Calculated properties

compound, space group, case, functional, electronic DOS in a window of about ±0.4 eV centered on the Fermi energy [states/eV per atom]
tetragonal V5RuSi2, P-4m2, "germanium replacing silicon, substitution level 1/8", HSE, 0.375